Calculated properties

| Formula | Space group | Theory | Remark | Magnetization M [μB/atom] |
|---|---|---|---|---|
| Ag4ZrS4 | I-42m | HSEsol | - | 0.0 |
| Ni2MnCl6 | C2/m | r2SCAN+U+rVV10 | - | 0.0 |
| CaNb2N2 | P-3m1 | r²SCAN | - | 0.0 |
| CaPtB | P213 | PBE | - | 0.0 |
| Cs3ScCl6 | Fm-3m | r2SCAN+rVV10 | - | 0.0 |
| Cs2TlCl5 | P4/mmm | r²SCAN | - | 0.0 |
| Sr3TeO6 | P21/c | PBE | - | 0.0 |
| BaSrCo2O6 | P-6m2 | r2SCAN+U | the magnetic order is undecided | 0.2 |
| ZrPd2Zn | Pmma | r²SCAN | - | 0.0 |
| CaMn4O8 | Cm | r2SCAN+U | - | 1.1 |
| Ba2HgO2I2 | C2/m | r2SCAN+rVV10 | - | 0.0 |
| BaMnCrF7 | Imma | PBE | - | 0.8 |